The reaction O-H* + O-GaMe2* → (O)2GaMe* + CH4 (later ligand exchange; following O-H* + GaMe3 → O-GaMe2* + CH4; the grafted Ga is bonded to one O and one OH of the surface) on dimerized silicon (100)-(2×1) whose dimers each carry one hydrogen atom and one OH group, the latter always on the same side of the row (periodic cell with a 1.18 nm² cross section) was studied in HSE06-D3(BJ)//r²SCAN+rVV10 (remark: r2SCAN+rVV10 missed its lab check on barriers), where its energy barrier equals 1.13 eV and its reverse activation energy relative to the adsorbed products equals 1.41 eV.

Within r²SCAN on r²SCAN+rVV10 geometries, the reaction Al-O + H2O → Al-OH + H-O of one molecule with one Al-O bond in glassy LaAlO3 (local environment of one typical 1.78 Å bond: 4 O around the attacked Al, 2 Al and 1 La around the leaving O, whose remaining bonds make 114° and 122° with that bond) (remark: barely checked against measurements; a learned potential made the glass; other bonds change too; probably about 0.2 eV too low, to judge by coupled cluster on molecules; the search is unsure in glasses with a metal; includes the molecule's move from another atom, where it may react more easily) is found to have an Ea (from the molecule's lowest state next to the bond) of 1.56 eV.